Computed values

[HSE06] V_O + H near the interface of a-ZrO2 on a-Al2O3, at a depth of 0.1 Å in amorphous Al2O3 from interface 1 (remark: one site in one model; the defect moves or rebonds away from this site; a lower structure may be missing; the passivant doesn't stay bonded at the defect; includes a wider rearrangement of the stack; not checked against measurements): binding energy (positive if bound) relative to interstitial H 5.8 Å into the amorphous ZrO2 (Fermi level at the VBM of amorphous ZrO2) = -0.80 eV, binding energy (positive if bound) relative to interstitial H 5.8 Å into the amorphous ZrO2 (Fermi level at mid-gap of amorphous ZrO2) = -0.80 eV